First-principles data

Formula	Space group	Case	Functional	Defect formation enthalpy ΔH_f [eV]
Sc8Ta	I4/mmm	neutral Sc vacancy (next to 11 Sc and 1 Ta), 27-atom cell, Ta-rich	r²SCAN	1.9